Computed values

Formula & Space group & System & Method & Remark & Result \\
\hline
Fe4NiAl5 & P4/mmm & Ag at the Ni position (Ag_Ni), sublattice concentration 1/4 & PBEsol & doubtful & net spin magnetization integrated over the cell 8.761 Bohr magnetons \\
Cs2PtH4 & P4_2/mnm & Cu at the Pt position (Cu_Pt), sublattice concentration 1/4 & PBEsol & - & net spin magnetization integrated over the cell 1 Bohr magnetons; largest atomic spin magnetic moment 0.232 Bohr magnetons \\
B20 RuSi & - & Cr at the Ru position (Cr_Ru), sublattice concentration 1/16 & r2SCAN & - & net spin magnetization integrated over the cell 2 Bohr magnetons; largest atomic spin magnetic moment 2.316 Bohr magnetons \\
KNa2YI6 & R3 & neutral H interstitial (H_i), 30-atom host supercell & PBEsol & - & net spin magnetization integrated over the cell 1 Bohr magnetons; largest atomic spin magnetic moment 0.135 Bohr magnetons \\